Calculated properties

Formula; Symmetry; System; Method; Remark; Result; experiment
T2-phase Ta5GeB2; -; -; r2SCAN meta-GGA; -; K_0 249 GPa; -
ThB2C; R-3m; (0001)-oriented surface; r2SCAN meta-GGA; -; work function Φ 2.86 eV; -
OsNa2O4; P-62m; (21-31)-oriented surface; r²SCAN+rVV10; perhaps lowered by a distortion; surface energy γ 0.91 J/m²; -
MgAu2SnS4; P2; -; r2SCAN meta-GGA; -; "shear modulus 12 GPa; E 31 GPa"; -
Pt4NaSi3; P4/mmm; -; r2SCAN meta-GGA; -; mean atomic volume 16.1 A^3/atom; -
Al4RhLi3; I4/mmm; (114)-oriented surface; r2SCAN meta-GGA; -; surface energy γ 1.08 J/m²; -
Cu2CsSb2; C2/m; nonmagnetic calculation; r2SCAN meta-GGA; -; "shear modulus 13.8 GPa; E 36.1 GPa"; -
SnCaSr; Pnma; (102)-oriented surface; r²SCAN+rVV10; -; surface energy γ 0.83 J/m²; -
Ca3PN; Pm-3m; -; HSE06 hybrid DFT; -; "Heyd–Scuseria–Ernzerhof (HSE06) bulk modulus B 68 GPa; modulus of rigidity from HSE06 58 GPa; Young's modulus E from the HSE06 hybrid functional 135 GPa"; -
L21 AlHfCu2; -; -; derived from the RPA on the volume (on r²SCAN's orbitals); -; RPA mass density 9.39 g/cm^3; -
1T-HfS2; P-3m1; -; rev-vdW-DF2; -; "density ρ 6.08 g/cm^3; energy relative to the most stable decomposition products -68 meV per atom"; density 6.03 g/cm³ (hexagonal, theoretical density)
CdRu2Y3; P4/mmm; -; the RPA on formation and cohesion (on r²SCAN's orbitals); -; "RPA atomization energy per atom 4.86 eV atom⁻¹; RPA-calculated E_form -0.36 eV atom⁻¹"; -